Simulation summary

Calculations on 4H-gold (0001) (thickness t = 12.0 Å) with PBEsol yield a mean distance to the nearest neighbour of 2.866 Å, a distance between the film's outermost nuclei of 9.565 Å and a shortest distance between two atoms of 2.866 Å.
With PBE+D3(BJ), we obtain for a sheet of Pt₂HfSSe₅ [No. 8] (2-layer) a mean distance to the nearest neighbour of 2.514 Å.